Computed values

HISS + transition-state theory with a kT/h prefactor gives an oxygen vacancy near the a-SiO₂/β-Ga₂O₃(2̄01) interface (1.7 Å into the β-Ga2O3 from interface 1, total charge +2, reaction: H in the O vacancy + H on a nearby anion → the vacancy + H2) (remark: one path at one site in one model; the reactants have a lower arrangement; not checked against measurements) a common logarithm of the forward rate coefficient in s⁻¹, with zero-point correction, at 125 °C of 0.3 and a common logarithm of the forward rate coefficient in s⁻¹, with zero-point correction, at 400 °C of 5.7.

r2SCAN+rVV10 gives TiO₂ in the rutile structure with In on 1 of the Ti sites and Cl on 1 of the O sites in 16 formula units (minimum-energy configuration among those examined, no residual stress, sp. gr. Cm, rutile parent-cell axes (a ≤ b)) (remark: not checked against measurements; the rutile cell can't hold a distortion that may lower it) a cell length a of 4.635 Å, a unit-cell dimension b of 4.671 Å, a c of 2.986 Å, a V_f.u. of 32.31 Å³ and a largest absolute difference between a cell angle and 90° of 1.9 °.

GGA-PBEsol predicts that randomly distributed substitutional Sn on Si sites in cobalt disilicide (CoSi₂) (Fm3̄m) (concentration 18% on the silicon sublattice, 12.1 per 100 sites overall) has a crystallographic density D_x of 5.97 g/cm^3 and a (V − V_perfect)/V_perfect at equal number of lattice sites (uncertainty ≥ 0.5 pp) of 9.6 %.

r2SCAN+rVV10 gives the band of the antisymmetric C-H stretch of CH2 bonded to C and Zn (mixed with the antisymmetric C-H stretch of CH3 bonded to C; one mode per cell) at the reacting site after the step ZnEt2 → ZnEt* + Et* on clean Rh(111) surface (1.0 nm² per periodic cell) (remark: the product may have lower forms) an average bond length for the stretching mode of 1.095 Å, a bond-parallel Cartesian force constant k_∥ between the two bonded atoms of 29.6 eV/Å² and a relative weight of the specified vibration in the band of 73 %.

HSE gives the V_Cd–Hᵢ pair in cubic cadmium telluride (global-minimum configuration found for each charge state) (remark: not checked against measurements) a lowest principal value of the defect elastic dipole, q = -1, Fermi energy at the valence-band maximum (expansion positive) of -4.8 eV, a P_2 (principal elastic dipole components ordered P_1 ≤ P_2 ≤ P_3, positive = expansive), q = -1, E_F = E_VBM of -3.6 eV and a largest elastic dipole eigenvalue at charge -1, Fermi energy at the valence-band maximum (positive if the lattice expands) of -3.6 eV.

r2SCAN+rVV10 gives the TiN/ZnO/TiN stack in short circuit ((0001)-oriented wurtzite film, N-terminated (111) electrodes) (8 cation planes thick, rock-salt TiN strained to fit the film, single domain, at the interface that the polarization points away from) (remark: not checked against measurements; an electrode reconstructed; an interface reacted; the film reconstructed here) a density of atomic contacts across the interface between film-side O and electrode-side N of 1.6 per nm², a minimum O(film)–N(electrode) interatomic distance d_min of 1.47 Å, a ⟨d⟩ of O(film)–N(electrode) contacts of 1.47 Å, a density of atomic contacts across the interface between film-side O and electrode-side Ti of 9.5 per nm², a minimum O(film)–Ti(electrode) interatomic distance d_min of 1.86 Å and a ⟨d⟩ of O(film)–Ti(electrode) contacts of 2.11 Å.

r²SCAN predicts that a Zn atom (bonded to 4 O; 3.14 Å from the defect) at interstitial H (charge +1; as a hydroxyl; nearest metals Zn at 2.3 Å, Zn at 2.5 Å, Zn at 2.8 Å, Ga at 3.1 Å and Zn at 3.1 Å) in non-crystalline In–Ga–Zn oxide with [In]:[Ga]:[Zn] = 3:1:2 (remark: such values missed their lab check; a learned potential made the glass) has a QCC C_Q for Zn-67 of -20.0 MHz and an EFG tensor asymmetry of 0.83.

GGA-PBEsol predicts that the band of the Si-O stretch of OH bonded to Si (mixed with the bend of OH bonded to Si; motion of the slab's own bonds; the higher in wavenumber of 2 such; one mode per cell) at the reacting site before the step O-H* + SiMe3(NEt2) → O-SiMe2(NEt2)* + CH4 on amorphous SiO2 with 4.1 OH per nm² (1.5 nm² cell) (remark: such values missed their lab check in r2SCAN+rVV10; one small patch, and a learned potential made the glass) has a harm. freq. of 1057 1/cm.